First-principles data

| Crystal | Space group | Method | Remark | Enthalpy of mixing ΔH<sub>mix</sub> from the Pm-3m end members RbCl and CsCl [meV atom⁻¹] |
|---|---|---|---|---|
| ordered Cs<sub>0.5</sub>Rb<sub>0.5</sub>Cl | No. 123 | PBE | doubtful: it includes the strain energy of another functional's geometry | 8.525 |